Computed values

compound & space group & case & functional & remark & formation energy with Fermi level in mid gap [eV] \\
\hline
SnCd$_2$GeP$_4$ & I-4, no. 82 & Li substituting for Cd, 2c site (0, 0.5, 0.25), most favorable growth conditions for this defect & r²SCAN with HSE06 band edges & - & 0.43 \\
kotoite-type magnesium orthoborate & - & B vacancy defect, at the defect's most favorable μ limit & r²SCAN with HSE06 band edges & further charges may be stable & 3.08 \\
Al$_3$CuAs$_2$Se$_2$ & P-4m2, no. 115 & Fe substituting for Cu, at the defect's most favorable μ limit & r²SCAN with HSE06 band edges & - & 0.67 \\
Ca$_4$As$_3$ & Pbam, no. 55 & Ge substituting for As, Wyckoff 4f, x = 0, y = 0.5, z = 0.12, most favourable chemical potentials for this defect & r²SCAN+rVV10 with HSE06 band edges & further charges may be stable & 0.02 \\